First-principles data

* LuNiGa<sub>2</sub> (space group Cmcm, #63), r²SCAN geometry, a < c < b setting: DFT-PBEsol ρ₀λ product along a (constant mean free path approximation) 11.7 ×10⁻¹⁶ Ω m², resistivity–mean free path product for transport along b, constant-λ approximation 19.6 ×10⁻¹⁶ Ω m², ρ₀λ product along c (constant mean free path approximation) 22.6 ×10⁻¹⁶ Ω m², product of bulk resistivity and electron mean free path ρ<sub>0λ</sub> (constant λ, conductivity averaged over directions) 16.6 ×10⁻¹⁶ Ω m²
* MoOI<sub>4</sub> adsorbed on the Si-terminated Mo<sub>5</sub>Si<sub>3</sub>(110) surface: optB88-vdW//rev-vdW-DF2 (remark: the same calculation in rev-vdW-DF2 missed its lab check on binding energies; some starts fell apart, so it may be short-lived) Gibbs free energy change on adsorption (harmonic) at 200 °C and 10 Pa -2.86 eV, Gibbs free energy change on adsorption (harmonic) at 300 °C and 10 Pa -2.55 eV, Gibbs free energy change on adsorption (harmonic) at 400 °C and 10 Pa -2.25 eV